First-principles data

Calculations on gaseous Y(MeCp)2⁻ (singlet, anion of: bis(methylcyclopentadienyl)yttrium) with r2SCAN-D4//ωB97X-D3(BJ) yield a singlet–triplet splitting ΔEST (triplet minus singlet, no ZPE) of 0.01 eV.